Calculated properties

compound & symmetry & case & theory & remark & result \\
\hline
BaMg$_{3}$(CO$_{3}$)$_{4}$ & No. 155 & Mg vacancy defect ($\mathrm{Vac_{Mg}}$) & r2SCAN with HSE06 band edges & further charges may be stable & ε(-2/-1) − E$_{v}$ 2.51 eV; E$_{c}$ − ε(-2/-1) 4.30 eV \\
BaSr2O3 & Immm & N on O's site, site 4j at 0.5 0 0.18, in the growth that favours it most & r2SCAN with HSE06 band edges & - & formation energy in the +1 charge state with the Fermi level at the valence band maximum 0.35 eV; formation energy in the 0 charge state with the Fermi level at the valence band maximum 1.25 eV; formation energy in the -1 charge state with the Fermi level at the valence band maximum 3.49 eV \\
chromium tetrafluoride(100) slab & No. 15 & F termination above F and CrF, from the bulk band edges & HSE06 hybrid DFT & - & ionization potential 10.91 eV \\
lanthanum iodide & No. 63 & - & HSE06 hybrid DFT & - & theoretical monolayer bandgap E$_{g}$ 3.05 eV \\
La$_{4}$Zr$_{3}$O$_{12}$ & No. 1 & N substituting for O ($\mathrm{N_{O}}$), at (0.66, 0.49, 0.18), Wyckoff 1a & r2SCAN with HSE06 band edges & further charges may be stable & PL FWHM (300 K, electron capture, initial charge 0) 0.69 eV \\
SnS$_{0.262}$O$_{1.738}$ & No. 136 & substitutionally disordered alloy & r2SCAN meta-GGA & - & mixing energy 138.0 meV atom⁻¹; regular solution parameter Ω 1.819 eV per shared site; density 6.44 g/cm³; (V − V$_{Vegard}$)/V$_{Vegard}$ 0.0 % \\
BaMo$_{3}$Te$_{3}$ & No. 176 & neutral Te vacancy defect ($\mathrm{Vac_{Te}}$), in the tellurium-rich limit & r2SCAN+rVV10 & - & formation energy before geometry optimization 3.28 eV; variation of the total magnetic moment 0.0 μB \\
PZT 20/80 & No. 35 & Al substituting for Zr ($\mathrm{Al_{Zr}}$) & r2SCAN with HSE06 band edges & further charges may be stable & ε(-1/0) − E$_{v}$ 0.15 eV; E$_{c}$ − ε(-1/0) 3.05 eV \\
AgCu$_{2}$PS$_{4}$ & Pmn2$_{1}$ & Nd dopant on an Ag site & DD-RSH-CAM & further charges may be stable; 4f levels left out & ε(0/+2) − E$_{v}$ 1.49 eV; E$_{c}$ − ε(0/+2) 1.37 eV \\
calcium selenogallate & No. 70 & Mg substituting for Ga ($\mathrm{Mg_{Ga}}$), Wyckoff site 32h, x = 0.08, y = 0.3, z = 0.25 & r2SCAN with HSE06 band edges & further charges may be stable & unpaired electron number in the q = 0 state 1; unpaired electron number in the q = -1 state 0.00 \\
ordered Ge$_{0.25}$Si$_{0.75}$ & No. 115 & Sn substituting for Ge ($\mathrm{Sn_{Ge}}$), at the allowed chemical potentials that minimize its formation energy & r2SCAN with HSE06 band edges & - & formation energy in the 0 charge state with the Fermi level at the valence band maximum 0.57 eV \\
CaNiIn5 & P4/mmm & (100) surface, ending in half a plane of In over CaNiIn2 & r2SCAN meta-GGA & - & isotropic part of the surface stress tensor (positive for tension) 1.0 N/m \\
chalcopyrite magnesium germanium phosphide & - & P vacancy defect ($\mathrm{Vac_{P}}$) & r2SCAN with HSE06 band edges & further charges may be stable & ε(+1/+3) − E$_{v}$ 0.04 eV; E$_{c}$ − ε(+1/+3) 2.06 eV; ε(0/+1) − E$_{v}$ 0.73 eV; E$_{c}$ − ε(0/+1) 1.38 eV; ε(-1/0) − E$_{v}$ 1.09 eV; E$_{c}$ − ε(-1/0) 1.02 eV \\
zinc-blende AlP & F-43m & (100) surface, ending in half a plane of Al over P, from the bulk band edges & HSE06 hybrid DFT & - & electron affinity (EA) 3.67 eV \\
La2WO6 & Pmn21 & La vacancy, site 2a at 0 0.04 0, in the growth that favours it most & r2SCAN with HSE06 band edges & further charges may be stable & E$_{form}$ (E$_{F}$ at midgap) 2.15 eV \\
Mn2Co4GaSi & R-3m & (11-20) surface, ending in Mn2Co4GaSi over Mn2Co4GaSi & r2SCAN meta-GGA & - & surface relaxation Δz of the outer Co atoms (relative to the slab center, outward positive) 0.04 Å; surface relaxation Δz of the outer Mn atoms (relative to the slab center, outward positive) 0.03 Å; surface relaxation Δz of the outer Si atoms (relative to the slab center, outward positive) -0.18 Å; surface relaxation Δz of the outer Ga atoms (relative to the slab center, outward positive) 0.02 Å \\
SrSn$_{3}$Se$_{4}$(010) slab & No. 65 & half a plane of Sn$_{2}$Se$_{2}$ termination above SrSnSe$_{2}$ & r2SCAN+rVV10 & - & isotropic part of the surface stress tensor (positive for tension) 0.4 N/m \\
rhombohedral antimony telluride & - & - & r2SCAN+rVV10 & - & d$_{NN}$(Sb–Te) 3.00 Å \\
Al$_{2}$(B$_{3}$O$_{7}$)(OH) & No. 62 & (001)-oriented surface, O termination above 2 Al, from the bulk band edges & r2SCAN meta-GGA & - & ionization potential 7.89 eV \\
rutile tin dioxide & - & N-N pair ($\mathrm{N_{O}}$–$\mathrm{N_{O}}$) & HSE06 hybrid DFT & shallow levels aren't counted & highest stable charge state q$_{max}$ 3 e; lowest stable net charge -2 e \\
Ag$_{5}$(PO$_{4}$)Se & No. 129 & Sr substituting for Ag ($\mathrm{Sr_{Ag}}$), direct coordinates 0.25 0.25 0.03, Wyckoff symbol 2c & r2SCAN with HSE06 band edges & further charges may be stable & ε(0/+1) − E$_{v}$ 1.33 eV; E$_{c}$ − ε(0/+1) 0.02 eV \\
Ag$_{2}$In$_{2}$Se$_{3}$S & No. 5 & N substituting for S ($\mathrm{N_{S}}$) & r2SCAN+rVV10 with HSE06 band edges & - & unpaired electron number in the q = 0 state 1; unpaired electron number in the q = -1 state 0.00 \\
monoclinic scandium oxide(010) slab & - & Sc$_{2}$O$_{3}$ termination above Sc$_{2}$O$_{3}$ & r2SCAN meta-GGA & - & unoccupied surface-state depth (E$_{c}$ − E$_{ss}$) 0.41 eV; isotropic part of the surface stress tensor (positive for tension) 0.7 N/m \\
BaSnF6 & R-3 & interstitial H & r2SCAN with HSE06 band edges & - & ε(-1/+1) − E$_{v}$ 6.13 eV; E$_{c}$ − ε(-1/+1) 1.71 eV \\